Simulation summary

We ran r2SCAN molecular dynamics on the recoil ejection of AlCl from the surface of clean Al(100) + 3.1 Cl/nm² (kick along the outward normal to the group fragment of 1 Al and 1 Cl as a whole, which has 1 Al-Al and 2 Al-Cl bonds to the surface and whose Al lies 1.87 Å below the highest atom, 1.27 nm² cell at 0 K, one trajectory after a recoil of 5.009 eV) and found that its rise of the fragment of 1 Al and 1 Cl (at 14.4 fs) is 0.55 Å, its rise of the fragment of 1 Al and 1 Cl (at 28.84 fs) is 1.04 Å, its rise of the fragment of 1 Al and 1 Cl (at 48.31 fs) is 1.57 Å, its rise of the fragment of 1 Al and 1 Cl (at 69.93 fs) is 2.00 Å, its rise of the fragment of 1 Al and 1 Cl (at 108.89 fs) is 2.52 Å and its rise of the fragment of 1 Al and 1 Cl (at 175.11 fs) is 3.02 Å.